Simulation summary

unsupported (001) slab of rutile TiO2 (space group P42/mnm) containing 10 cation layers, 2×2 supercell, 4 H2O adsorbed on each surface per 84 Å² cell / one-shot HSE06 on r²SCAN+rVV10 orbitals and geometries (remark: not checked against measurements; these methods wrongly put other TiO2 phases below rutile) / relative energy (bulk P42/mnm rutile plus free H2O at 0 K taken as zero): 85.6 meV per cation
unsupported (110) slab of rutile GeO2 (space group P42/mnm) containing 4 cation layers, 2×1 supercell, 2 H2O adsorbed on each surface per 36 Å² cell / r²SCAN on r²SCAN+rVV10 geometries (remark: not checked against measurements) / relative energy (bulk P42/mnm rutile plus free H2O at 0 K taken as zero): -39.8 meV per cation